When one Ar atom in low-density amorphous SiO2 (at one cell's lowest site, centred 3.39 Å from the nearest atom of the undisturbed glass, closest contact Ar to O 3.40 Å, at rest) is calculated with r2SCAN+rVV10 (remark: the glass is a bond-switching model), the harmonic wavenumber of the guest with the glass held still (highest mode) is 50 cm-1 and the harmonic wavenumber of the guest with the glass held still (2nd highest mode) is 20 cm-1.

We ran LAK on r2SCAN geometries on an O atom (bonded to 3 In; 2.73 Å from the defect) at interstitial H (charge -1; as H on metal; nearest metals Ga at 1.6 Å, Zn at 2.4 Å, Zn at 2.4 Å, Zn at 2.8 Å and In at 3.0 Å) in InGaZnO4 (amorphous, low density, 5.24 g/cm³) (remark: such values missed their lab check; a learned potential made the glass; usually not the lowest form at this charge) and found that its quadrupole coupling C_Q of ¹⁷O is 2.46 MHz.